DFT results

When D03 GaFe3 (ferromagnetic) is calculated with vdW-DF-cx, the calculated band gap is 0.00 eV.